crystal	space group	system	functional	remark	result
BaSrAgBi intermetallic	No. 216	(110) facet, 5.7 Å thick film	HSE06	-	mean NN distance 3.407 Å; slab thickness d between the centres of the outermost atoms 3.298 Å; min. internuclear distance 3.344 Å
copper titanium germanide CuTiGe	No. 186	(11-20) facet, 8.1 Å thick film	r2SCAN	-	mean NN distance 2.466 Å; slab thickness d between the centres of the outermost atoms 6.370 Å; min. internuclear distance 2.332 Å
K5AuCl4	C2/m	(010) surface, 4.4 Å film	HSE06	-	mean NN distance 3.006 Å; slab thickness d between the centres of the outermost atoms 3.395 Å; min. internuclear distance 2.972 Å
BaTeI	No. 71	(010) facet, 6.5 Å thick film	HSE06	-	mean NN distance 3.220 Å; slab thickness d between the centres of the outermost atoms 5.494 Å; min. internuclear distance 2.767 Å
hafnium sulfide HfS2	No. 166	2D form, 1 ML	HSE06+D3	-	mean NN distance 2.535 Å; thickness between the outermost atoms 2.869 Å; length of lattice vector a 3.621 Å
tin zinc oxide Sn2ZnO3	No. 59	2D form, 2L	HSE06+D3	-	mean NN distance 2.052 Å; thickness between the outermost atoms 7.480 Å; mean interlayer spacing ⟨d⟩ 5.032 Å
beryllium zinc selenide BeZnSe2	No. 26	(010) facet, 6.6 Å thick film	HSE06	-	mean NN distance 2.287 Å; slab thickness d between the centres of the outermost atoms 4.613 Å; min. internuclear distance 2.258 Å
Pb7S5Se2	No. 2	(010) facet, 8.5 Å thick film	HSE06	-	mean NN distance 2.742 Å; slab thickness d between the centres of the outermost atoms 6.970 Å; min. internuclear distance 2.626 Å
NbW	-	(111) film, about 7 Å thick, with Mo for the outermost Nb	PBEsol	-	mean NN distance 2.606 Å; thickness between the outermost atoms 5.934 Å; nearest-neighbour distance from a substitution site to the rest of the slab 2.510 Å
Al2InNiIr2Ti3	No. 38	(010) facet, 18.7 Å thick film	r2SCAN	-	mean NN distance 2.529 Å; slab thickness d between the centres of the outermost atoms 17.21 Å; min. internuclear distance 2.388 Å
samarium manganese silicide SmMnSi	No. 129	(100) facet, 5.9 Å thick film	PBEsol	-	mean NN distance 2.534 Å; slab thickness d between the centres of the outermost atoms 4.494 Å; min. internuclear distance 2.309 Å
Y3GeTe2	C2/m	(010) surface, 19.0 Å film	r2SCAN	-	mean NN distance 2.934 Å; slab thickness d between the centres of the outermost atoms 17.34 Å; min. internuclear distance 2.863 Å
Ag5Al intermetallic	-	(10-10) thin film, film thickness ca. 9 Å, Miller–Bravais indices {11-20} in the hexagonal parent, Cu substitution at the outermost Ag positions	PBEsol	-	mean NN distance 2.504 Å; thickness between the outermost atoms 6.425 Å; nearest-neighbour distance from a substitution site to the rest of the slab 2.423 Å
tantalum phosphide TaP	No. 109	(100) facet, 8.3 Å thick film	r2SCAN	-	mean NN distance 2.463 Å; slab thickness d between the centres of the outermost atoms 6.761 Å; min. internuclear distance 2.363 Å
Ba2Pt3	Cmce	(110) surface, 4.9 Å film	r2SCAN	-	mean NN distance 2.768 Å; slab thickness d between the centres of the outermost atoms 4.167 Å; min. internuclear distance 2.555 Å
GaBiO4	Cmmm	(100) surface, 9.9 Å film	r2SCAN	-	mean NN distance 1.989 Å; slab thickness d between the centres of the outermost atoms 8.974 Å; min. internuclear distance 1.906 Å
SiC	No. 38	(010) facet, 15.7 Å thick film	r2SCAN	-	mean NN distance 1.784 Å; slab thickness d between the centres of the outermost atoms 15.03 Å; min. internuclear distance 1.528 Å
Cu2Ag2TeO6	No. 12	(010) facet, 8.8 Å thick film	r2SCAN	not the ground state	mean NN distance 2.024 Å; slab thickness d between the centres of the outermost atoms 6.923 Å; min. internuclear distance 1.923 Å
ZrScPSe	No. 160	(11-20) facet, 7.3 Å thick film	r2SCAN	-	mean NN distance 2.539 Å; slab thickness d between the centres of the outermost atoms 5.939 Å; min. internuclear distance 2.445 Å
TiNiAs	Pnma	(100) surface, 12.3 Å film	r2SCAN	-	mean NN distance 2.387 Å; slab thickness d between the centres of the outermost atoms 11.23 Å; min. internuclear distance 2.205 Å
CuInGa3	P21/m	(010) surface, 7.8 Å film	r2SCAN	-	mean NN distance 2.537 Å; slab thickness d between the centres of the outermost atoms 6.402 Å; min. internuclear distance 2.425 Å
tantalum ruthenium germanide TaRu2Ge	-	(100) thin film, ≈8-Å-thick layer with the outermost Ru substituted by Fe, indices in the ordered crystal's lattice basis	PBEsol	-	mean NN distance 2.546 Å; thickness between the outermost atoms 6.159 Å; nearest-neighbour distance from a substitution site to the rest of the slab 2.483 Å
Mg2CdZnSe4	Cm	(010) surface, 8.3 Å film	HSE06	-	mean NN distance 2.490 Å; slab thickness d between the centres of the outermost atoms 6.973 Å; min. internuclear distance 2.383 Å
MgSc2Zn intermetallic	No. 123	(110) facet, 7.0 Å thick film	r2SCAN	-	mean NN distance 2.893 Å; slab thickness d between the centres of the outermost atoms 4.699 Å; min. internuclear distance 2.807 Å
MgZr2In intermetallic	No. 139	(100) facet, 4.4 Å thick film	r2SCAN	-	mean NN distance 3.006 Å; slab thickness d between the centres of the outermost atoms 2.482 Å; min. internuclear distance 2.999 Å
barium calcium bromide BaCa2Br6	No. 162	(11-20) facet, 3.7 Å thick film	HSE06	-	mean NN distance 2.853 Å; slab thickness d between the centres of the outermost atoms 3.245 Å; min. internuclear distance 2.810 Å
CaLaAgSe3	P21/m	(010) surface, 8.3 Å film	HSE06	-	mean NN distance 2.712 Å; slab thickness d between the centres of the outermost atoms 7.046 Å; min. internuclear distance 2.490 Å
ZnInSn	F-43m	(110) surface, 9.3 Å film	r2SCAN	-	mean NN distance 2.828 Å; slab thickness d between the centres of the outermost atoms 7.219 Å; min. internuclear distance 2.774 Å
AgAlSe2	P3m1	(11-20) surface, 7.4 Å film	HSE06	-	mean NN distance 2.455 Å; slab thickness d between the centres of the outermost atoms 7.621 Å; min. internuclear distance 2.426 Å
MgMnAu2 intermetallic	-	(110) thin film, thickness of about 9 Å, with substitution of the outermost Mg by Al	PBEsol	-	mean NN distance 2.720 Å; thickness between the outermost atoms 6.746 Å; nearest-neighbour distance from a substitution site to the rest of the slab 2.682 Å
TaIrZn2	I-4m2	(100) surface, 8.3 Å film	r2SCAN	-	mean NN distance 2.584 Å; slab thickness d between the centres of the outermost atoms 6.582 Å; min. internuclear distance 2.525 Å
CaCu4Zn2 intermetallic	-	(101) thin film, ≈8-Å-thick layer with the outermost Cu substituted by Mn, indices in the ordered crystal's lattice basis	PBEsol	-	mean NN distance 2.510 Å; thickness between the outermost atoms 6.499 Å; nearest-neighbour distance from a substitution site to the rest of the slab 2.581 Å